First-principles data

amorphous InGaZnO_x (In/Ga/Zn molar ratio 1/4/1), O atom (of those within 4 Å) whose 1s level changes most at an O vacancy (charge 0)
functional: LAK with a full core hole on r²SCAN geometries
remark: such values missed their lab check; a learned potential made the glass; some sites may ionize in a larger cell; some sites include a lasting rearrangement of the glass
site-to-site variation in the centroid shift of the oxygen K-edge absorption spectrum (1σ, 32 sites): 0.21 eV
average defect-induced shift in the spectral centroid of the O K edge, same atom with and without the defect, for the 8 absorbing sites bonded to 3 Ga: 0.00 eV
defect-induced shift of the O K-edge XANES centroid for the same atom (mean of the 8 sites with 1 In + 2 Ga coordination): -0.19 eV
O K-edge XANES centre-of-gravity shift relative to the defect-free host at the same atom, averaged over the 3 sites coordinated by 1 In, 1 Ga and 1 Zn: 0.07 eV

amorphous InGaZnO_x (In/Ga/Zn molar ratio 2/1/1), O atom (of those within 4 Å) whose 1s level changes most at an O vacancy (charge +2)
functional: LAK with a full core hole on r²SCAN geometries
remark: such values missed their lab check; a learned potential made the glass; some sites aren't minima in HSE06; some sites include a lasting rearrangement of the glass
site-to-site variation in the centroid shift of the oxygen K-edge absorption spectrum (1σ, 34 sites): 0.25 eV
defect-induced shift of the O K-edge XANES centroid for the same atom (mean of the 4 sites with 2 In + 1 Ga coordination): -0.17 eV
O K-edge XANES centre-of-gravity shift relative to the defect-free host at the same atom, averaged over the 4 sites coordinated by 2 In, 1 Ga and 1 Zn: -0.10 eV
defect-induced shift of the O K-edge XANES centroid for the same atom (mean of the 3 sites with 2 In + 2 Zn coordination): -0.11 eV
defect-induced shift of the O K-edge XANES centroid for the same atom (mean of the 3 sites with 3 In + 1 Ga coordination): -0.33 eV
O K-edge XANES centre-of-gravity shift relative to the defect-free host at the same atom, averaged over the 6 sites coordinated by 1 In, 1 Ga and 1 Zn: 0.08 eV